{"compound": "CuFeTeS", "space_group": "I212121, no. 24", "method": "r2SCAN", "average volume per atom [Å3/atom]": 21.7}